formula & case & method & remark & result \\
\hline
MgCp2 adsorbed on GaN(0001), with OH on three in four of the top Ga atoms and H2O on the rest & coverage 0.95 per nm², intact & HSE06-D3//r2SCAN+rVV10 & not checked against measurements; partly dissociated, with a bond stretched by over 18%; the gap nearly closes, so it's sensitive to the cell and method; the slab has an unscreened polarization field; the surface is metastable, as it has a lower form; a bond of the surface opens & adsorption energy E$_{ads}$ (negative = exothermic) -1.08 eV \\
MoO2Cl2 adsorbed on hydroxylated tetragonal SrTiO3(001), SrO-ended, with 3.3 OH that bridge two Sr and 3.3 lattice OH per nm² & coverage 0.83 per nm², intact & r2SCAN+rVV10 & not checked against measurements; the real surface's reconstruction is left out; the surface is metastable, as it has a lower form; at best metastable, as a reacted form is lower in r2SCAN+rVV10 & adsorption energy E$_{ads}$ (negative = exothermic) -3.43 eV \\
Si-terminated HfSi(210) (lattice constants b < c < a) with adsorbed CH$_{3}$I & - & RPBE//rev-vdW-DF2 & the same calculation in rev-vdW-DF2 missed its lab check & E$_{ads}$ (negative if bound) -0.41 eV; E$_{f}$ [CH$_{4}$(g)/HI(g)/H$_{2}$(g) reference] 0.32 eV \\
H$_{2}$ on Al/Rh-terminated RhAl(110) in the presence of preadsorbed chlorine (6.9 × 10¹⁴ atoms/cm²) & 1.01 nm² cell & rev-vdW-DF2 & this method missed its lab check on clean surfaces & E$_{ads}$ (negative if bound) -0.33 eV \\
H$_{2}$ on the Al-terminated CuAl$_{2}$(001) slab (θ phase, initial I adatom density 6.8 per nm²) & 1.46 nm² cell & r2SCAN+rVV10//rev-vdW-DF2 & the same calculation in rev-vdW-DF2 missed its lab check on clean surfaces & E$_{ads}$ (negative if bound) -0.05 eV; ΔE$_{ads}$ relative to the clean surface (positive = weaker adsorption) 0.00 eV \\
TaCl5 adsorbed on a free monolayer of WSe2 & coverage 0.66 per nm², intact & r2SCAN+rVV10 & not checked against measurements & adsorption energy E$_{ads}$ (negative = exothermic) -0.47 eV \\
SiH$_{3}$CH$_{3}$ on CH$_{3}$O-covered, Si-terminated NbSi$_{2}$(10$\bar{1}$2) (CH$_{3}$O coverage 7.8 nm⁻²) & 1.53 nm² cell & optB88-vdW//rev-vdW-DF2 & the same calculation in rev-vdW-DF2 missed its lab check on clean surfaces; the surface itself rearranges; an adsorbed state may be short-lived & E$_{ads}$ (negative if bound) -0.35 eV \\
Si$_{3}$H$_{8}$ adsorbate on Si-terminated NiSi$_{2}$(111) bearing 15.6 Ni atoms nm⁻² & 1.15 nm² cell & rev-vdW-DF2 & this method missed its lab check on clean surfaces; an adsorbate has partly split; it may split as it lands & E$_{ads}$ (negative if bound) -3.30 eV \\
Si$_{2}$Cl$_{6}$ at Si-terminated MoSi$_{2}$(112) (tetragonal polymorph) precovered by 2.4 (CH$_{3}$)$_{3}$CN per nm² & 1.65 nm² cell & optB88-vdW//rev-vdW-DF2 & the same calculation in rev-vdW-DF2 missed its lab check on clean surfaces & E$_{ads}$ (negative if bound) -0.73 eV \\
adsorbed CO on clean TiC(100) & coverage 0.82 per nm², intact & vdW-DF2 & the same calculation in r2SCAN+rVV10 missed its lab check & adsorption energy E$_{ads}$ (negative = exothermic) -1.22 eV \\
AlCl₃ on Al-terminated RuAl(100) with 13.0 F atoms per nm² preadsorbed & simulation cell of 1.07 nm² in the surface plane & r2SCAN+rVV10//rev-vdW-DF2 & the same calculation in rev-vdW-DF2 missed its lab check on clean surfaces; the surface itself rearranges; the layer rearranges into a higher form than its reference, and a lower one may exist & E$_{ads}$ (negative if bound) -1.76 eV \\
CH$_{3}$CHCH$_{2}$ adsorbed on an IrSi(011) slab (axes b < a < c), Si-terminated and precovered with 5.1 Cl per nm² & 1.57 nm² cell & RPBE//rev-vdW-DF2 & the same calculation in rev-vdW-DF2 missed its lab check on clean surfaces & E$_{ads}$ (negative if bound) 0.82 eV; ΔE$_{ads}$ relative to the clean surface (positive = weaker adsorption) 1.07 eV \\
F$_{2}$ on the clean rutile TiO$_{2}$(110) surface & coverage 0.87 per nm², intact & ωB97M-V//r2SCAN+rVV10 & not checked against measurements; depends on the slab's thickness; at best metastable, as a reacted form is lower in r2SCAN+rVV10 & adsorption energy E$_{ads}$ (negative = exothermic) -0.10 eV \\
N2 adsorbed on Mo(110) precovered with 1.8 CH2CHCHCH2 per nm² & 1.12 nm² cell & optB88-vdW//rev-vdW-DF2 & the same calculation in rev-vdW-DF2 missed its lab check on clean surfaces; the layer has a lower arrangement that the search missed & E$_{ads}$ (negative if bound) -1.50 eV; ΔE$_{ads}$ relative to the clean surface (positive = weaker adsorption) 0.00 eV \\
ZnEt2 adsorbed on bare Ge(111), with adatoms and rest atoms (2×2) & coverage 0.60 per nm², intact & ωB97M-V//r2SCAN+rVV10 & the same calculation in r2SCAN+rVV10 missed its lab check; at best metastable, as a reacted form is lower in r2SCAN+rVV10 & adsorption energy E$_{ads}$ (negative = exothermic) -0.72 eV \\
SiH$_{3}$N(CH$_{3}$)$_{2}$ adsorbed on a PtSi(011) slab (axes b < a < c), Si-terminated and precovered with 5.1 F per nm² & 1.58 nm² cell & rev-vdW-DF2 & this method missed its lab check on clean surfaces & E$_{ads}$ (negative if bound) -0.70 eV; ΔE$_{ads}$ relative to the clean surface (positive = weaker adsorption) 0.68 eV \\
CF$_{2}$ adsorbed on the bare a-HfO$_{2}$ surface (a = amorphous) & coverage 0.84 per nm², intact & rev-vdW-DF2//r2SCAN+rVV10 & not checked against measurements; one small patch, and a learned potential made the glass; at best metastable, as a reacted form is lower in r2SCAN+rVV10 & adsorption energy E$_{ads}$ (negative = exothermic) -1.99 eV \\
CH3 adsorbed on Co/Si-terminated CoSi(100) precovered with 3.2 Me-amd per nm² & 1.56 nm² cell, Me-amd: N,N'-dimethylacetamidinate & RPBE//rev-vdW-DF2 & the same calculation in rev-vdW-DF2 missed its lab check on clean surfaces; the layer has a lower arrangement that the search missed & E$_{ads}$ (negative if bound) -1.20 eV \\
CpHf(NMe2)3 adsorbed on clean Rh(111) & coverage 1.01 per nm², intact & rev-vdW-DF2 & the same calculation in r2SCAN+rVV10 missed its lab check; partly dissociated, with a bond stretched by over 18% & adsorption energy E$_{ads}$ (negative = exothermic) -3.38 eV \\
Cl* on Si-terminated TaSi$_{2}$(10$\bar{1}$2) with F preadsorbed at a coverage of 15.7 nm⁻² & 1.53 nm² cell & r2SCAN+rVV10//rev-vdW-DF2 & the same calculation in rev-vdW-DF2 missed its lab check on clean surfaces; the surface itself rearranges; the layer rearranges into a lower form than its reference; the search may have missed a lower arrangement of the layer; may include a further rebuilding of the surface & E$_{ads}$ (negative if bound) -2.67 eV; ΔE$_{ads}$ relative to the clean surface (positive = weaker adsorption) 1.06 eV \\
SiH$_{3}$Cl adsorbate on Si-terminated CoSi$_{2}$(111) bearing 9.9 Cl atoms nm⁻² & 1.12 nm² cell & rev-vdW-DF2 & this method missed its lab check on clean surfaces; the surface itself rearranges; the layer has a lower arrangement that the search missed; may include a further rebuilding of the surface & E$_{ads}$ (negative if bound) -0.25 eV; ΔE$_{ads}$ relative to the clean surface (positive = weaker adsorption) 0.04 eV \\
atomic N adsorbed on hydroxylated MgO(111), with 13.1 bridging OH per nm² & coverage 1.09 per nm² & rev-vdW-DF2//r2SCAN+rVV10 & not checked against measurements; at best metastable, as a reacted form is lower in r2SCAN+rVV10 & adsorption energy E$_{ads}$ (negative = exothermic) -0.14 eV; energy of adsorption from half an isolated N$_{2}$ molecule 5.01 eV \\
MoCl5 adsorbed on bare Pt(111) & coverage 0.94 per nm², intact & vdW-DF2 & the same calculation in r2SCAN+rVV10 missed its lab check; the slab relaxes otherwise than in r2SCAN+rVV10; may include a relaxation of the slab itself & adsorption energy E$_{ads}$ (negative = exothermic) -1.93 eV \\
CH$_{3}$N(CH$_{3}$)CH$_{2}$C(CH$_{3}$)O on Al-terminated Ni$_{2}$Al$_{3}$(10$\bar{1}$1) & - & RPBE//rev-vdW-DF2 & the same calculation in rev-vdW-DF2 missed its lab check & E$_{ads}$ (negative if bound) -1.73 eV; formation energy (gas-phase reference states: CH$_{4}$, H$_{2}$O, NH$_{3}$, H$_{2}$) 4.64 eV \\
Si$_{2}$Cl$_{6}$ adsorbate on Si-terminated Mo$_{3}$Si(110) bearing 5.2 I atoms nm⁻² & 1.35 nm² cell & optB88-vdW//rev-vdW-DF2 & the same calculation in rev-vdW-DF2 missed its lab check on clean surfaces & E$_{ads}$ (negative if bound) -0.82 eV \\
O$_{3}$ on an otherwise clean Ag(111) surface & coverage 0.87 per nm², intact & rev-vdW-DF2 & the same calculation in r2SCAN+rVV10 missed its lab check & adsorption energy E$_{ads}$ (negative = exothermic) -1.68 eV \\
Ir(hfac)(CO)2 adsorbed on Ir(211) precovered with 1.1 hfac per nm² & 1.82 nm² cell, hfac: hexafluoroacetylacetonate & rev-vdW-DF2 & this method missed its lab check on clean surfaces & E$_{ads}$ (negative if bound) -3.93 eV \\
SiMe3(NMe2) adsorbed on bare amorphous Al2O3 & coverage 0.90 per nm², intact & ωB97M-V//r2SCAN+rVV10 & not checked against measurements; one small patch, and a learned potential made the glass; at best metastable, as a reacted form is lower in r2SCAN+rVV10 & adsorption energy E$_{ads}$ (negative = exothermic) -1.99 eV \\
SiMe4 adsorbed on Si(100)-(2×1), with one NH2 and one H on each dimer, and every NH2 on the same side of the row & coverage 0.85 per nm², intact & RPBE-D3//r2SCAN+rVV10 & not checked against measurements & adsorption energy E$_{ads}$ (negative = exothermic) -0.40 eV \\
Si$_{2}$Cl$_{6}$ adsorbate on a C54-type TiSi$_{2}$(111) slab with Si termination and 8.8 preadsorbed CH$_{3}$ per nm² & 1.36 nm² cell & RPBE//rev-vdW-DF2 & the same calculation in rev-vdW-DF2 missed its lab check on clean surfaces; the surface itself rearranges; may include a further rebuilding of the surface & E$_{ads}$ (negative if bound) 0.27 eV; ΔE$_{ads}$ relative to the clean surface (positive = weaker adsorption) -0.11 eV \\
Al(CH$_{3}$)$_{2}$Cl(ads) on (Al,Ni)-terminated NiAl(110) (Ni precoverage = 22.4 atoms/nm²) & 0.94 nm² cell & optB88-vdW//rev-vdW-DF2 & the same calculation in rev-vdW-DF2 missed its lab check on clean surfaces; the surface itself rearranges; the program warned about an electronic state; the layer rearranges into a higher form than its reference, and a lower one may exist & E$_{ads}$ (negative if bound) -2.47 eV; ΔE$_{ads}$ relative to the clean surface (positive = weaker adsorption) -1.26 eV \\
H$_{2}$ on Si-terminated MnP-type RhSi(011) (cell axes b < a < c) pre-covered with 8.8 Cl/nm² & 1.58 nm² cell & RPBE//rev-vdW-DF2 & the same calculation in rev-vdW-DF2 missed its lab check on clean surfaces & E$_{ads}$ (negative if bound) 0.19 eV \\